First-principles data

With SevenNet-l3i5+D3(BJ) (machine-learned potential), we obtain for a neutral gallium antisite on the bismuth site in Ga2BiSbO8 (#65) (48-atom cell, chemical potentials of the pure elements) a defect formation enthalpy ΔHf of 0.15 eV.